DFT results

Formula & Symmetry & System & measured & Theory & Remark & Average electron effective mass [m_e] \\
\hline
hexagonal W3MoSe8 & P-6m2 & - & - & rVV10 & - & 0.59 \\
α-diselenium dibromide & - & +0.8% biaxial strain in the (010) plane & - & rev-vdW-DF2 & - & 0.73 \\
BaAl2ZrO6 & I-42m & - & - & revPBE & - & 2.07 \\
monoclinic As4SSe3I4 & Pm & on the lattice of Sb4SSe3I4 & - & LDA & - & 0.27 \\
orthorhombic TiSi2O6 & C222 & at 12 GPa & - & LDA & - & 2.27 \\
Ba2ScTaO6 & Pmm2 & -3% biaxial strain in the (010) plane & - & LAK & doubtful & 0.46 \\
tetragonal BaSrTi2O6 (BST50) & P4mm & +1.5% biaxial strain in the (001) plane & - & PBEsol & - & 0.58 \\
tetragonal Ba2HfZrO6 & P4/mmm & -2.4% biaxial strain in the (110) plane, other dimensions held & - & PBE & - & 0.49 \\
high tridymite (silicon dioxide) & - & -3% biaxial strain in the (11-20) plane, other dimensions held & SiO2 (amorphous): electron mass 0.5 m_e (film, tunnelling effective mass, thermally grown thin oxide, Fowler-Nordheim tunnelling) & PBE+D4 & - & 0.61 \\
Al4N3P & Pm & - & - & PBE & - & 0.24 \\
K2NiF4-type strontium orthostannate & I4/mmm & -0.8% biaxial strain in the (110) plane & - & mBJ & - & 0.45 \\
Ge2SSe & Pmn21 & - & - & rev-vdW-DF2 & - & 0.28 \\
tetragonal BaPbSn2O6 & P4/mmm & at 5 GPa & - & PBEsol & - & 0.24 \\
monoclinic Sc2InGaS6 & Cm & +2% biaxial strain in the (001) plane & - & PBEsol & - & 0.85 \\
trigonal GaAlBN3 & P3m1 & at 3 GPa & - & PBEsol & - & 0.38 \\
tetragonal ScNbO4 (scandium niobate) & I-4m2 & - & - & r2SCAN & doubtful & 0.51 \\